r2SCAN gives EuGa$_{2}$Si$_{2}$O$_{8}$ (space group No. 147) a Eu root mean square displacement (1D RMSD) at 298 K of 0.097 Å, a Ga root mean square displacement (1D RMSD) at 298 K of 0.077 Å, a Si root mean square displacement (1D RMSD) at 298 K of 0.075 Å and an O root mean square displacement (1D RMSD) at 298 K of 0.104 Å.
r2SCAN gives Cd2Ru2O7 (space group Fd-3m) a Cd root mean square displacement (1D RMSD) at 298 K of 0.089 Å, a Ru root mean square displacement (1D RMSD) at 298 K of 0.054 Å and an O root mean square displacement (1D RMSD) at 298 K of 0.086 Å.
r2SCAN predicts that ZrRuSb (space group F-43m) has a Zr root mean square displacement (1D RMSD) at 298 K of 0.085 Å, a Ru root mean square displacement (1D RMSD) at 298 K of 0.078 Å and a Sb root mean square displacement (1D RMSD) at 298 K of 0.077 Å.
r2SCAN gives AgMnSnSe$_{4}$ (space group No. 74) an Ag root mean square displacement (1D RMSD) at 298 K of 0.142 Å, a Mn root mean square displacement (1D RMSD) at 298 K of 0.113 Å, a Sn root mean square displacement (1D RMSD) at 298 K of 0.118 Å and a Se root mean square displacement (1D RMSD) at 298 K of 0.115 Å.